Computed values

Within r²SCAN+D3(BJ)-ATM, the (001) surface plane of monoclinic SrPO3F (space group P21/c) (slab thickness = 3.4 Å) is found to have an electron affinity (EA) of 1.4 eV.

Within PBEsol, a neutral Y-on-In antisite defect (Y_{In}) in a sheet of yttrium indium iodide YInI6 (32-atom supercell) is found to have a VBM depth below vacuum of 6.4 eV.

A neutral Nb-on-Sc antisite defect (Nb_{Sc}) in monoclinic scandium aluminum niobium oxide Sc2AlNbO7 (space group Cm) (33-atom supercell) was studied in DSH, where its calculated largest gap near EF equals 3.892 eV, its calculated energy gap between occupied and unoccupied states equals 3.149 eV, its total spin magnetic moment of the cell equals 2 μB and its highest spin moment of any atom equals 1.129 μB.

Within B3PW91, Ce substituting for Sr in SrO2 (space group Cmcm) (1 in 12) (remark: doubtful) is found to have a calculated largest gap near EF of 2.788 eV.

Ni substituting for Cu (site 1 of 2) in famatinite Cu3SbS4 (space group I-42m) (1 in 12) was studied in PBEsol, where its D(E) averaged from about 0.4 eV below to about 0.4 eV above EF equals 0.396 states/eV per atom.

Within PBEsol+D3(BJ), Ba3CaTe4 (space group Cmmm) (remark: doubtful: it includes the strain energy of another functional's geometry) is found to have a ΔEf of -1.7 eV/atom.

A neutral In-on-P antisite (site 2 of 5) in In5AlP5Sb (space group P3m1) (48-atom cell, from the pure elements) was studied in r²SCAN+D3(BJ)-ATM, where its formation energy equals 2.8 eV.

Within PET-OMat-S (machine-learned potential), the (010) surface plane of monoclinic scandium indium aluminum nitride ScInAl2N4 (space group C2/m) (slab thickness = 6.1 Å) is found to have a γ_surf of 1.8 J m-2.

Within LDA, a neutral W monovacancy (v_{W}) (site 2 of 2) in orthorhombic tungsten molybdenum vanadium selenide W2MoVSe8 (space group Pmm2) (24-atom supercell) is found to have a D(E) averaged from about 0.4 eV below to about 0.4 eV above EF of 0.646 states/eV per atom.

Within HSE06, a neutral Mn-on-Zn antisite defect (Mn_{Zn}) in cubic ZrMnZn4 intermetallic (space group F-43m) (24-atom supercell) is found to have a D(E) averaged from about 0.4 eV below to about 0.4 eV above EF of 0.411 states/eV per atom, an electron spin polarization in an energy window around EF of -57.05 %, a total spin magnetic moment of the cell of 9.476 μB and a highest spin moment of any atom of 4.029 μB.

The (110) surface plane of cubic cobalt aluminum silicide Co2AlSi (space group Fm-3m) (slab thickness = 7.9 Å) was studied in r2SCAN, where its D(E) averaged from about 0.2 eV below to about 0.2 eV above EF equals 0.409 states/eV per atom, its electron spin polarization in an energy window around EF equals 5.56 % and its highest spin moment of any atom equals 0.783 μB.

The (110) surface plane of tetragonal LaY5Al4 intermetallic (space group P4/mmm) (slab thickness = 7.5 Å) was studied in HSE06 (remark: doubtful: the cell's symmetry or starting geometry may have kept it from a lower structure), where its E_vac − EF equals 3.4 eV.

An Au-on-Si substitution (Au_{Si}) in 1T-SiTe2 (space group P-3m1) (doped with 25% gold) was studied in LDA, where its D(E) averaged from about 0.4 eV below to about 0.4 eV above EF equals 0.545 states/eV per atom.

Within HSE06, the (001) surface plane of tetragonal Mn2Pd3 intermetallic (space group I4/mmm) (slab thickness = 15.5 Å) (remark: not the ground state) is found to have a net magnetic moment μ of 1.9 μB per atom.

Within PET-OMat-S (machine-learned potential), a neutral Ag-on-Sn antisite in Ag2CuSnSe4 (space group I-42m) (32-atom cell, from the pure elements) is found to have a formation energy of 1.9 eV.

The (001) surface plane of monoclinic rubidium zinc iodide RbZnI3 (space group C2/m) (slab thickness = 5.8 Å) was studied in HSE06, where its electron affinity (EA) equals 2.0 eV.